Simulation summary

The Pd(Ni) defect in NiAl intermetallic (R-3m) (+1.6% (0001) biaxial strain ({111} of the parent cubic lattice), 1 out of 16 replaced) was studied in r²SCAN, where its mean density of states in a window of roughly ±0.4 eV centred on EF equals 0.448 states/eV per atom.